Computed values

[r²SCAN + transition-state theory] an O vacancy in amorphous InGaZnO4, 168-atom sample no. 5 (remark: a learned potential made the glass; not checked against measurements; corrected for the glass's own relaxation): log10 of the defect's diffusivity in cm²/s (at 100 °C, Fermi level at the conduction band minimum, with trapping at charge 0) = -17.8, log10 of the defect's diffusivity in cm²/s (at 200 °C, Fermi level at the conduction band minimum, with trapping at charge 0) = -14.4, log10 of the defect's diffusivity in cm²/s (at 300 °C, Fermi level at the conduction band minimum, with trapping at charge 0) = -12.1, log10 of the defect's diffusivity in cm²/s (at 400 °C, Fermi level at the conduction band minimum, with trapping at charge 0) = -10.5